{"compound": "amorphous SiO2 with 4.1 OH per nm²", "system": "reaction MeSH → SMe* + H* (by S-H scission, opening one of the surface's Si-O bonds; MeSH = methanethiol), 1.45 nm² cell", "method": "optB88-vdW//r2SCAN+rVV10", "remark": "not checked against measurements; one patch of a glass that a learned potential made; the slab has a lower form", "ΔE_rxn (separated reactants → adsorbed products) [eV]": 0.08}
{"compound": "H-passivated Si0.5Ge0.5(001)-2×1, except at the reaction site", "system": "reaction SiHCl3(g) → SiHCl2* + Cl* (dissociative adsorption) at the two atoms of one dimer (bare Si and bare Si), A = 2.46 nm² per surface cell", "method": "ωB97M-V//r2SCAN+rVV10", "remark": "not checked against measurements; one random arrangement of the alloy", "ΔE_ads before reaction (negative if bound) [eV]": -0.52, "reaction energy with the separated reactants as the zero of energy, to the product [eV]": -2.61}